| compound | case | functional | remark | nuclear quadrupole coupling constant C_Q of ¹⁷O [MHz] |
|---|---|---|---|---|
| reduced-density amorphous InGaZnO4 (ρ = 4.75 g cm⁻³) | O atom (bonded to 3 In at 2.06 to 2.15 Å), melt-quench model no. 3, without defects | LAK on r2SCAN geometries | such values missed their lab check; a learned potential made the glass | 3.72 |